Calculated properties

We ran DD-PBE0 on N on O's site in amorphous InGaZnO4 (at an O site originally bonded to Ga at 1.92 Å, Zn at 2.00 Å, Ga at 2.11 Å, In at 2.25 Å) (remark: a learned potential made the glass; not checked against measurements, and a related check on crystals missed; a single hole may be bound too weakly; one site in one model) and found that its effective U parameter (correlation energy) is -0.26 eV.